Calculated properties

Task: estimate the r²SCAN result for β-lithium aluminide.
Answer: shear modulus 40 GPa and Young's modulus 94 GPa

Task: estimate the r²SCAN result for Ti3ZnO in Cmcm.
Answer: density 5.58 g/cm³, energy above competing phases 0 meV/atom, cohesive energy 4.96 eV/atom and states at Fermi level 0.61 per eV per atom

Q: What does HSE06 give for Mg2Sn2AsP3 in No. 5?
A: The volume is 26 Å³/atom.

Task: estimate the r2SCAN+rVV10 result for Cd3ZnTe4 in I-42m.
Answer: volume 33 Å³/atom

Q: What does r²SCAN give for BaSr2RhO5 in No. 71?
A: The largest atomic moment is 0.42 μB, the magnetisation is 0.00 T and the lead of parallel spins over the best other order is -2 meV per magnetic atom.

Q: What does r²SCAN give for orthorhombic Y2W3O12 in Pbcn?
A: The magnetic moment is 0.0 μB/atom.

Task: estimate the r2SCAN+rVV10 result for PdZrF6 in No. 148.
Answer: bulk modulus 26 GPa

Task: estimate the HSE06 result for AgZnInS3 in No. 8.
Answer: theoretical least direct gap 1.55 eV and theoretical band gap with spin-orbit coupling 1.53 eV

Q: What does r2SCAN+rVV10 give for Sn2SeS in Pmn21?
A: The magnetic moment is 0.0 μB/atom.

Q: What does r2SCAN+rVV10 give for BaZn2 in Imma?
A: The density is 5.92 g/cm³, the energy above competing phases is 22 meV/atom, the cohesive energy is 2.06 eV/atom and the states at Fermi level is 0.54 per eV per atom.

Q: What does r2SCAN+rVV10 give for LaPb2Bi2 in No. 63?
A: The bulk modulus is 50 GPa.

Task: estimate the r²SCAN result for MgTi4N5 in No. 71.
Answer: elongation of the equilibrium shape 1.02, flatness of the equilibrium shape 1, mean surface energy of the equilibrium shape 1.41 J/m², formation energy of a 5 nm particle -1.677 eV per atom and sphericity of the equilibrium shape 0.81